Computed values

RPA@r2SCAN run on intermetallic CuAg in Pmma finished: mixing energy relative to Ag and Cu in the P63/mmc structure = 78.41 meV per atom